Computed values

crystal  symmetry  system  theory  result
ordered ZnSn₀.₅Ge₀.₅N₂  I4̄  T/K = 600  r²SCAN  lattice thermal conductivity 20 W/m-K; isotopically pure lattice thermal conductivity 21 W/m-K; κL at 100 nm grain size 9.5 W/m-K; lattice thermal diffusivity αL 6.5 mm²/s; volumetric specific heat at constant volume 3.06 MJ/(m³ K); heat-capacity-weighted anharmonic phonon linewidth as a percentage of frequency 1.4
KV₅S₈  Cm  T/K = 300  r²SCAN  phononic part of the thermal conductivity for heat flow along the crystallographic a axis 2.6 W/m-K; κL,b 6.4 W/m-K; lattice thermal conductivity along the c axis 2.4 W/m-K
Sr₂YFeO₅  Cmc2₁  T/K = 300  r2SCAN+U  phononic part of the thermal conductivity for heat flow along the crystallographic a axis 5.7 W/m-K; κL,b 3.0 W/m-K; lattice thermal conductivity along the c axis 2.5 W/m-K
ordered Ba₀.₅Ca₀.₅TiO₃  Amm2  T/K = 600  r²SCAN  phononic part of the thermal conductivity for heat flow along the crystallographic a axis 3.7 W/m-K; κL,b 3.0 W/m-K; lattice thermal conductivity along the c axis 2.4 W/m-K